lanthanum tungsten oxide (LaWO4) (space group Cmmm), at the lattice parameters of ScWO4 by PBEsol -> density of states within about 0.2 eV of the Fermi level 0.275 states/eV per atom